Calculated properties

## Ca5Ir3O12 in #189, Sr atom occupying a Ca lattice site (6-fold site), 1 in every 10 substituted
vdW-DF2 results
remark: doubtful: it includes the strain energy of another functional's geometry
substitutional energy: 0.23 eV

## SnGe2 in #141, As atom occupying a Sn lattice site, 1 in every 10 substituted
SevenNet-l3i5 (machine-learned potential) results
substitutional energy: 0.27 eV